Q: What does VASP (PBE) give for the hydrogen-terminated (111) diamond surface (remark: counted from the hydrogen-terminated face)?
A: The added surface stress is 0.000 N/m.

Task: estimate the PBEsol result for (111)-oriented germanium strained by −1% and fully capped with CH₃ and OH groups in a 2:1 ratio (remark: counted from the hydrogen-terminated face).
Answer: added surface stress -0.0443 N/m

Task: estimate the PBEsol result for silicon (111) functionalized with a 2:1 mixed monolayer of hydrogen and SH (remark: counted from the hydrogen-terminated face).
Answer: added surface stress 0.107 N/m

Q: What does PBEsol give for CH₃/I-functionalized Si(111) (CH₃:I = 2:1, ε = +1.5%) (remark: counted from the hydrogen-terminated face)?
A: The added surface stress is -0.386 N/m.

Q: What does VASP (PBE) give for the CN-functionalized carbon face of +2.5%-strained 3C-SiC(111) (remark: counted from the hydrogen-terminated face)?
A: The added surface stress is -2.34 N/m.

Task: estimate the DFT code (LDA) result for Cl on Si(111) at −2% strain (remark: counted from the hydrogen-terminated face).
Answer: added surface stress -0.108 N/m

Task: estimate the PBEsol result for CH₃/H-functionalized Ge(111) (CH₃:H = 2:1, ε = +2.5%) (remark: counted from the hydrogen-terminated face).
Answer: added surface stress 0.00994 N/m

Task: estimate the VASP (PBE) result for Si-face 3C-SiC(111) terminated with 2/3 ML CN and 1/3 ML Cl under −3% strain (remark: counted from the hydrogen-terminated face).
Answer: added surface stress -4.53 N/m